First-principles data

Within HSE06-D3(BJ)//r²SCAN+rVV10, the reaction CH3* → CH3(g) (desorption of a radical) at a surface As adatom on otherwise clean InAs(111)B-2×2 (a neighbouring As bears nothing, 1.92 nm² cell) (remark: not checked against measurements) is found to have a desorption reaction energy of 1.01 eV.
Within HSE06-D3(BJ)//r²SCAN+rVV10, the reaction CH3* → CH3(g) (desorption of a radical) at a surface In atom on InP(111)A-2×2, otherwise clean (a neighbouring P bears nothing, 1.80 nm² cell) (remark: not checked against measurements) is found to have a desorption reaction energy of 0.96 eV.